Calculations on a Mg$_2$VO$_3$(10$\bar{1}$2) slab [P$\bar{3}$m1, no. 164] with the study of adsorption in HSE06+D4 (starting from r2SCAN's structures) yield a ΔE$_{ads}$ of H (HSE06-D4) of -0.03 eV, a ΔE$_{ads}$(H$_2$O) at the HSE06-D4 level of -0.69 eV and a ΔΔE_ads(H − H$_2$O) with the D4-corrected HSE06 hybrid functional of 0.67 eV.
With r2SCAN meta-GGA, we obtain for Zn2SnO4 [Pnma] a formation energy of -1.53 eV/atom.
Calculations on Na$_3$SnTaSi$_3$O$_{12}$ [Cc, no. 9] with r2SCAN+rVV10 yield a formation energy of -2.71 eV/atom.
With r2SCAN meta-GGA, we obtain for ScU4N5 [R-3m] a volume of 14.1 Å3/atom.
Calculations on Ba$_3$Er$_2$O$_5$Te [P4/mmm, no. 123] with HSE06 hybrid DFT (remark: 4f levels left out) yield a calculated E$_{gap}$ of 3.07 eV.
With HSE06 hybrid DFT, we obtain for Mg$_4$Ti$_5$TaO$_{16}$ [P1, no. 1] a calculated smallest direct gap of 1.41 eV.
Calculations on Rb$_2$LiGaF$_6$ [R$\bar{3}$m, no. 166] with HSE06 hybrid DFT yield a calculated E$_{gap}$ of 9.02 eV.
With r2SCAN+rVV10, we obtain for CuHgInTe$_3$ [I$\bar{4}$2d, no. 122] a ρ of 6.72 g/cc, an E$_{hull}$ (compound itself excluded from the hull) of 2 meV/atom and a cohesive energy (E$_{coh}$) of 2.78 eV/atom.